DFT results

tungsten cobalt boride WCoB (#62) by r²SCAN → volumetric mass density 13.92 g cm⁻³, ΔE vs. competing phases -16 meV/atom, cohesive energy (E_coh) 6.67 eV per atom, N(E_F) 0.20 per eV per atom [observed: density = 13.69 g/cm³]
mercury beryllium telluride Hg3BeTe4 (#215), (100)-oriented surface by the study of adsorption in HSE06+D4 (starting from r²SCAN+rVV10's structures) → E_ads of CO (HSE06+D4) -0.17 eV
tantalum germanide TaGe (#198) by LDA → formation enthalpy -0.37 eV per atom
Ca2Zn3Ga intermetallic (#8) by r²SCAN → bulk modulus B_0 53 GPa